DFT results

Q: What does PET-OMat-S (machine-learned potential) give for Vac_Zn^{0} (site 2 of 6) in BePbZn6S8 (Cm) (32-atom cell, from the pure elements)?
A: The defect formation enthalpy ΔHf is 3.08 eV.

Task: estimate the optPBE-vdW result for a nanosheet of Sn4GeSSe9 (Cm) (1 layer).
Answer: computed direct band gap 0.520 eV

Q: What does HSE06 give for the (001) surface plane of CaMgF4 (C2/c) (7.8 Å film)?
A: The computed direct band gap is 7.977 eV.

Q: What does PBEsol give for Al5As4Sb (Imm2)?
A: The G_VRH is 36.78 GPa, the Young's modulus (Voigt–Reuss–Hill average) is 93.42 GPa, the ν_VRH is 0.270, the empirical Vickers hardness estimate is 5.554 GPa, the aggregate compressional wave velocity VP is 5.516 km/s and the S-wave velocity of the polycrystalline material is 3.097 km/s.